Computed values

ScBeSiH (space group P3m1, trigonal) by r2SCAN+rVV10 -> mass density 3.01 g/cc, cohesion energy 4.36 eV per atom, electronic density of states at the Fermi level N(E_F) 0.018 per eV per atom
TeOF2 (space group P21) by r2SCAN+rVV10 -> mass density 5.16 g/cc, energy above the convex hull of competing phases -6 meV/atom, cohesion energy 3.65 eV per atom
NaFe2OF5 (space group Imm2, orthorhombic) by r2SCAN+U -> mass density 3.60 g/cc, energy above the convex hull of competing phases 58 meV/atom
Sr3Ni2O6 (space group C2/c, monoclinic) by r2SCAN+U -> mass density 5.58 g/cc, energy above the convex hull of competing phases 60 meV/atom
Zr2Pd3ZnIn2 (space group P-4m2, tetragonal) by DFT-r2SCAN -> mass density 9.29 g/cc, cohesion energy 4.39 eV per atom, electronic density of states at the Fermi level N(E_F) 0.43 per eV per atom
Au2InBi2 (space group P6_3/mmc, hexagonal), spin-restricted by DFT-r2SCAN -> mass density 11.72 g/cc, cohesion energy 2.79 eV per atom, electronic density of states at the Fermi level N(E_F) 0.37 per eV per atom
LaIrAl2As (space group I4mm, tetragonal) by DFT-PBE -> mass density 7.50 g/cc, energy above the convex hull of competing phases 154 meV/atom, cohesion energy 5.23 eV per atom, electronic density of states at the Fermi level N(E_F) 0.34 per eV per atom
Li2Pt(OH)6 (space group C2, monoclinic) by r2SCAN+rVV10 -> mass density 4.67 g/cc, cohesion energy 3.95 eV per atom
Gd2NiZn3 (space group Pmc2_1, orthorhombic) by DFT-PBE -> mass density 8.13 g/cc, energy above the convex hull of competing phases 22 meV/atom, cohesion energy 2.97 eV per atom, electronic density of states at the Fermi level N(E_F) 0.68 per eV per atom
LiCoPdF6 (space group P-31c) by DFT-r2SCAN -> mass density 4.82 g/cc, energy above the convex hull of competing phases -17 meV/atom, cohesion energy 3.92 eV per atom
TlCo4S4 (space group I4/m, tetragonal) by DFT-r2SCAN -> mass density 5.57 g/cc, energy above the convex hull of competing phases 105 meV/atom, cohesion energy 4.01 eV per atom, electronic density of states at the Fermi level N(E_F) 0.18 per eV per atom
Na2PbCl4 (space group I4/mmm) by r2SCAN+rVV10 -> mass density 3.56 g/cc, energy above the convex hull of competing phases 60 meV/atom, cohesion energy 3.31 eV per atom